Calculations on HfTa3Ni3Al5 [No. 8] with DFT-r2SCAN yield a ρ_calc of 9.84 g/cc, an E_compound − E_competing phases of 30 meV/atom, a cohesive energy of 5.71 eV per atom and an electronic density of states at the Fermi level N(EF) of 0.62 per eV per atom.

Calculations on cubic CdTe(100) deposited on L-Mg2NF(001) with r²SCAN+rVV10 yield an ideal work of separation (W_sep) of 0.613 J m-2, a smallest cross-interface atomic separation of 2.28 Å and an interfacial dipole shift of 1.18 eV.

With r²SCAN+rVV10, we obtain for cubic Li2S(111) deposited on cubic CdS(111)A, fit 2 an ideal work of separation (W_sep) of 0.861 J m-2, a smallest cross-interface atomic separation of 2.38 Å and an interfacial dipole shift of -1.25 eV.

Calculations on Al2O3(100) (β-gallia structure) with a Pd(001) overlayer with r²SCAN+rVV10 (remark: this method failed a lab check: a work of adhesion's change between two substrates) yield a separation work of 0.860 J m-2, a work of adhesion (lesser of the work of separation and twice the metal surface energy) of 0.865 J m-2 and a wetting angle of 126 deg. Experimentally, Pd on Al2O3 has a work of adhesion of 0.735 J/m² (liquid metal, at metal's melting point).

Calculations on tetragonal BaTiO3(100) on a tetragonal Pb2ZrTiO6(110) [perovskite (100)] substrate with r²SCAN+rVV10 with HSE06 band edges yield a valence band offset Ev(BaTiO3) − Ev(Pb2ZrTiO6) of -0.565 eV.

Calculations on HfTaNi2Al2 [No. 36] with DFT-r2SCAN yield a volume per atom of 14.5 Å³/atom.

With r²SCAN+rVV10 with HSE06 band edges, we obtain for Fm-3m CaTe(100) on F-43m InSb(110) a valence band offset Ev(CaTe) − Ev(InSb) of -0.814 eV and a conduction band offset Ec(CaTe) − Ec(InSb) of 1.12 eV.

Calculations on CsCl-type SmRh(110) deposited on zinc-blende AlSb(110) with r²SCAN+rVV10 yield a smallest cross-interface atomic separation of 2.43 Å and an interfacial dipole shift of -0.913 eV.

Calculations on Pm-3m YB6(110) on F-43m BAs(110) with r²SCAN+rVV10 (remark: this method failed a lab check: work of separation) yield an ideal work of separation (W_sep) of 1.87 J m-2.

With r²SCAN+rVV10, we obtain for hexagonal TaS2(0001) deposited on orthorhombic HfSi(001) an ideal work of separation (W_sep) of 1.49 J m-2, a smallest cross-interface atomic separation of 2.46 Å and a contact potential difference (CPD) of 2.32 eV.

With r²SCAN+rVV10, we obtain for cubic PbTe(100) deposited on orthorhombic ScAlN2(010) [wurtzite (10-10)] an ideal work of separation (W_sep) of 0.990 J m-2, a smallest cross-interface atomic separation of 2.40 Å and an interfacial dipole shift of 1.37 eV.

Calculations on β-Ta2N(0001) deposited on hexagonal BN(0001) with r²SCAN+rVV10 yield a smallest cross-interface atomic separation of 2.23 Å and an interfacial dipole shift of 1.31 eV.

Calculations on a GaN channel with a Hf0.8La0.2O1.38N0.35 dielectric with r²SCAN with hybrid band edges (remark: a learned potential made the glass; this method failed a lab check: barrier for electrons) yield a conduction band offset (Hf0.8La0.2O1.38N0.35 relative to GaN) of 1.48 eV.

Calculations on the (101) surface of Ni3P [I-4] (no spin) with DFT-r2SCAN yield a specific surface energy of 1.89 J m-2.

Calculations on Pb(111) on ZrO2(−111) (baddeleyite structure) with r²SCAN+rVV10 yield an interface spacing of 2.48 Å.

With r²SCAN+rVV10, we obtain for double-layer PbSb2Te4 a normal traction–separation stiffness of 30.5 GPa/nm, a ks of 17.5 GPa/nm and an interlayer gap measured between outermost atom centers of 2.94 Å.